Within r2SCAN, an O atom (bonded to 1 In and 2 Ga; 2.51 Å from the defect) at interstitial H (charge +1; as a hydroxyl; nearest metals Ga at 2.3 Å, In at 2.5 Å, Ga at 2.5 Å, Zn at 2.6 Å and Ga at 2.7 Å) in amorphous InGaZnO4 (cooled at 270 K/ps) (remark: not checked against measurements; a learned potential made the glass; without the cell's charged background, about 0.2 eV higher per unit of positive charge; with the core hole its sign may differ) is found to have an initial-state O 1s binding energy relative to the average for oxygen in the defect-free film of 0.39 eV and a defect-induced initial-state shift in the O 1s binding energy of the same atom of 0.12 eV.